Calculated properties

formula & symmetry & method & ΔEf [eV per atom] \\
\hline
Rh₅Mg & Cmmm & hybrid DFT (HSE06) & -0.17 \\